Computed values

Within HSE06 on r²SCAN+rVV10 geometries, N in place of O at the 180° domain wall on (010) in polar orthorhombic (Pca21) HfO2 (with the tetragonal pattern kept and the polar layers in register, at -2% biaxial strain across the polar axis, charge -1, defect at (0.25, 0.75, 0.25) of the non-polar parent's cell, 3-fold O site, one defect per 52 Å² of wall) (remark: not checked against measurements; the wall slides freely from some places; the wall is held partway through a step, so it depends on the defects' spacing; uncorrected for its images' field, which can attract the wall) is found to have a defect–domain-wall binding energy (positive = attractive) of 0.404 eV. La on the Hf sublattice at the 180° domain boundary on (010) in polar orthorhombic HfO₂ (Pca2_1, No. 29) (tetragonal pattern preserved, polar layers aligned, ε = +1% biaxial ⊥ polar axis, q = -1, site (0, 0, 0) in the non-polar parent cell, 53 Å² of wall per defect) was studied in r²SCAN+rVV10 (remark: not checked against measurements; uncorrected for its images' field, which can attract the wall), where its defect–domain-wall binding energy (positive = attractive) equals 0.246 eV and its abs(ΔE) between the two domains equals 0.000 eV. lutetium substituting for aluminum at the 180-degree domain wall on (101̄0) in wurtzite AlN (zigzag IDB* wall, defect charge q = 0, A_wall = 185 Å² per defect) was studied in PBEsol on r²SCAN+rVV10 geometries (remark: not checked against measurements), where its defect–domain-wall binding energy (positive = attractive) equals 0.058 eV and its abs(ΔE) between the two domains equals 0.000 eV.